DFT-PBEsol gives a neutral sulfur vacancy in shandite-type Co₃Sn₂S₂ (28-atom supercell, referenced to the pure elements) a defect formation enthalpy ΔH_f of 2.64 eV.